{"compound": "betaI-lithium cobalt silicate", "method": "r2SCAN+U and HSE06", "remark": "signs depend on the cell's orientation", "piezoelectric stress coefficient (e15) [C/m²]": 0.26, "piezoelectric stress coefficient (e24) [C/m²]": 0.26, "piezoelectric stress coefficient (e31) [C/m²]": 0.39, "piezoelectric stress coefficient (e32) [C/m²]": 0.35, "piezoelectric stress coefficient (e33) [C/m²]": -0.90}
{"compound": "Ca5Mo2N7", "space_group": "P-1", "method": "r2SCAN + spin-orbit coupling", "remark": "The undoped crystal's own electrons and holes change the coefficient by 10 μV/K or more up to 10¹⁸ per cm³ at 900 K, and the second set's often at heavier doping and lower temperature too. Those values hang on the gap, and on giving electrons and holes the same relaxation time. r2SCAN usually makes a gap too narrow. HSE06 gives these bands a gap of 2.20 eV; The holes are so heavy that they may hop rather than move in bands, which the calculation assumes", "undoped conductivity over relaxation time (best conducting, 900 K) [×10¹⁸ per Ω m s]": 0.0011, "undoped conductivity over relaxation time (second, 900 K) [×10¹⁸ per Ω m s]": 0.00075, "undoped conductivity over relaxation time (third, 900 K) [×10¹⁸ per Ω m s]": 0.00024}
{"compound": "tetragonal GaBiO2S", "space_group": "P4mm", "method": "r2SCAN + spin-orbit coupling", "undoped conductivity over relaxation time (a, 900 K) [×10¹⁸ per Ω m s]": 0.00023, "undoped conductivity over relaxation time (c, 900 K) [×10¹⁸ per Ω m s]": 0.00013}
{"compound": "monoclinic Cr3NaO8", "space_group": "C2/m", "method": "r2SCAN+U and HSE06", "static permittivity": 7.5}
{"compound": "rhombohedral Zn4TeSe3", "space_group": "R3m", "method": "r2SCAN+rVV10 and r2SCAN", "mean longitudinal polar phonon [meV]": 29}
{"compound": "EuHCl", "space_group": "P4/nmm", "system": "at 300 K", "method": "r²SCAN", "median free path (heat carriers) [nm]": 17, "median speed (heat carriers) [km/s]": 1.9, "median lifetime (heat carriers) [ps]": 9.6}
{"compound": "suanite (magnesium pyroborate)", "method": "r²SCAN", "electronic permittivity": 2.69, "ionic permittivity": 4.01, "refractive index": 1.64, "birefringence": 0.062, "reflectance below the gap": 0.059, "electronic polarisability [Å³ per formula unit]": 7.33, "experimental value": "refractive index 1.639 (suanite, at 589 nm, biaxial crystal)"}
{"compound": "LiLa2FeO6", "space_group": "R-3", "method": "r2SCAN+U and HSE06", "electronic permittivity": 5.64, "ionic permittivity": 22.1, "refractive index": 2.37, "birefringence": 0.014, "reflectance below the gap": 0.166, "electronic polarisability [Å³ per formula unit]": 16.3}
{"compound": "trigonal Mg2SrSb2", "space_group": "P-3m1", "system": "electrons", "method": "r2SCAN + spin-orbit coupling", "Seebeck coefficient at 300 K (doping 1e+18 per cm³) [μV/K]": -512, "Seebeck coefficient at 300 K (doping 1e+19 per cm³) [μV/K]": -316, "Seebeck coefficient at 300 K (doping 1e+20 per cm³) [μV/K]": -139, "Seebeck coefficient at 300 K (doping 1e+21 per cm³) [μV/K]": -35}
{"compound": "rhombohedral AgTl2I3", "space_group": "R-3", "method": "r2SCAN+rVV10", "remark": "without LO-TO splitting", "top optical phonon [cm⁻¹]": 131}
{"compound": "rhombohedral CaHfB2O6", "space_group": "R-3", "method": "r²SCAN", "isochoric specific heat at 298 K [J/(g K)]": 0.475}
{"compound": "triclinic Nb3Ba7O15", "space_group": "P1", "method": "r2SCAN and HSE06", "static permittivity": 22.9}